First-principles data

PBE0-D3(BJ) predicts that the gas-phase reaction ZnH(OiPr) → ZnH + OiPr (remark: not checked against measurements) has a bond dissociation enthalpy (BDE) at 298 K of 352.1 kJ mol⁻¹ and a ΔS_rxn at 298 K and 1 bar of 155 J/(mol K). r2SCAN meta-GGA predicts that the substitutional Ru-Cl pair (both on Cu sites) in copper (Fm-3m) (108-site supercell, 2.38 Å apart, on lattice sites 2.53 Å apart, sharing 4 host neighbours) has a change in relaxation volume upon pair formation of -0.6 Å^3, a maximum host-atom displacement of 0.15 angstrom, a partial charge on ruthenium from Bader analysis of -0.15 e, a d_min(Ru-Cu) of 2.56 angstrom, a displacement of Ru from the ideal lattice site of 0.03 angstrom and a partial charge on chlorine from Bader analysis of -0.58 e.